At the DFT-r2SCAN level, an O atom (bonded to 1 In, 1 Ga and 2 Zn; 3.03 Å from the defect) at an O vacancy (charge 0; the missing O was bonded to 2 In and 1 Ga; nearest metals In at 1.5 Å, Ga at 1.7 Å, In at 2.5 Å, Zn at 3.2 Å and In at 3.5 Å) in low-density a-InGaZnO₄ model with ρ = 5.53 g·cm⁻³ (remark: not checked against measurements; a learned potential made the glass; with the core hole its sign may differ) shows an initial-state O 1s binding-energy shift (relative to its element's mean in the defect-free film) of -0.26 eV and an initial-state O 1s binding-energy shift (relative to the same atom without the defect) of 0.11 eV.